Calculated properties

compound & case & functional & remark & length of the N–C bond [Å] & length of the N–Hf bond [Å] & length of the N–La bond [Å] & perpendicular height above the outermost heavy atom of the adsorbate-free substrate [Å] \\
\hline
OH-terminated α-cristobalite SiO2(101) bearing 4.9 single Si–OH groups per square nanometer & N atom (in C6H20HfLaN3O2; bonded to 2 C, Hf and La) of the adsorbed product of the step La-O-H* + Hf(NMe2)4 → La-O-Hf(NMe2)3* + HNMe2 (earlier: LaCp3 binds at O-H and loses Cp as CpH, then H2O replaces the grafted group's Cp with OH, releasing CpH (twice)), adsorbate coverage of 0.61 per nm² & r²SCAN+rVV10 & the product may have lower forms & 1.46 & 2.14 & 2.77 & 3.2 \\